Simulation summary

Within r2SCAN, Ruddlesden-Popper K3Zn2F7 is found to have a formation energy of -2.9 eV per atom.